Simulation summary

At the r2SCAN meta-GGA level, monoclinic Ru3NiNb8 [C2/m, no. 12] (remark: doubtful: the cell and its end members may not have kept one structure) shows a mixing enthalpy with respect to I4/mmm Nb2Ru and I4/mmm Nb2Ni of 56.47 meV atom⁻¹.